Computed values

* β-silicon nitride, Mg on the Si site neighboring H in an interstitial position, charge -1, atom: N with 1 H at 1.05 Å, 2 Si at 1.74 Å and 1 Mg at 2.03 Å, 1.0 Å from the defect: r²SCAN ΔSCF (remark: such values missed their lab check) N 1s binding energy shift with respect to the corresponding site in the pristine bulk 0.14 eV, N 1s binding energy minus its site-averaged value in the defect-free lattice -0.17 eV, N 1s BE shift due to initial-state effects, relative to the same lattice site in the pristine bulk -0.12 eV, final-state relaxation contribution to the N 1s BE shift from the perfect-lattice value at the same site 0.26 eV
* am-SiO₂ with a surface OH concentration of 4.1 per nm², N atom (in C11H24N3Zr; bonded to 2 C and Zr; N-C 1.44 Å, N-Zr 2.08 Å) of reacted ZrCp(NMe2)3 (turned into C11H24N3Zr (with H from the slab, on O)), coverage 0.69 per nm²: r²SCAN ΔSCF on r²SCAN+rVV10 geometries (remark: not checked against measurements; one small patch, and a learned potential made the glass; the surface is metastable, as it has a lower form; other products may be lower) N 1s BE shift vs. N bonded to 2 C and Zr in ZrCp(NMe2)3(g) -0.54 eV, initial-state part of the N 1s shift (relative to N bonded to 2 C and Zr in gaseous ZrCp(NMe2)3) -0.01 eV, final-state (screening) part of the N 1s shift (relative to N bonded to 2 C and Zr in gaseous ZrCp(NMe2)3) -0.53 eV
* amorphous HfO2 with 6.7 OH per nm², N atom (in C8H25HfN4; bonded to 2 C and Hf; one of 2 alike) of reacted Hf(NMe2)4 (turned into C8H25HfN4 (with H from the slab, on Hf and O)), coverage 0.84 per nm²: PBEsol ΔSCF on r²SCAN+rVV10 geometries (remark: not checked against measurements; one small patch, and a learned potential made the glass; other products may be lower) shift of the nitrogen 1s binding energy from that of nitrogen bonded to 2 C and one Hf in tetrakis(dimethylamino)hafnium vapour -0.65 eV
* Ru(0001) slab with an ordered (2×2) overlayer of O adatoms in threefold hcp positions (¼ monolayer), N atom (bonded to C and N, and to Ru of the surface) of intact adsorbed 1,2,4-triazole, coverage 0.99 per nm²: RPBE ΔSCF on r²SCAN+rVV10 geometries (remark: not checked against measurements) core-level N 1s binding-energy shift (relative to N bonded to C and N in gaseous triazole, after adding the adsorbate-free surface's work function) -0.65 eV
* wurtzite AlN (P63mc), B on Al's site next to interstitial H, charge +1, atom: N with 1 H at 1.01 Å and 3 Al at 1.88 to 1.90 Å, 1.0 Å from the defect: r²SCAN ΔSCF (remark: such values missed their lab check) N 1s binding energy shift with respect to the pristine bulk 1.30 eV, initial-state component of the nitrogen 1s XPS chemical shift, referenced to the defect-free host 0.95 eV, final-state term of the N 1s CLS (referenced to the defect-free bulk) 0.35 eV